Ba2AgO2Cl2 [I4/mmm] by r²SCAN+rVV10 → area fraction of {001} facets in the Wulff shape 51.7 %
gadolinium yttrium oxide (Gd3Y5O12) [R-3, no. 148], face: (0 0 1) by r²SCAN → area fraction of {001} facets in the Wulff shape 25 %
ordered Cd0.5Zn0.5Te [P-4m2, no. 115] by r²SCAN+rVV10 → area fraction of {001} facets in the Wulff shape 2.3 %
Nb3Se4 [P63/m], face: (0 0 1) by GGA-PBEsol → area fraction of {001} facets in the Wulff shape 0.0 %
YZnSn2 [P4/nmm], face: (0 0 1) by r²SCAN+rVV10 → area fraction of {001} facets in the Wulff shape 1 %
Ruddlesden-Popper Sr3Mo2O7 [I4/mmm] by r²SCAN → area fraction of {001} facets in the Wulff shape 37.8 %
Ba3Ir2Zn7 intermetallic [I4/mmm, no. 139] by r²SCAN → area fraction of {001} facets in the Wulff shape 48 %
samarium uranium nitride (SmUN2) [P4/mmm, no. 123] by r²SCAN → area fraction of {001} facets in the Wulff shape 32.3 %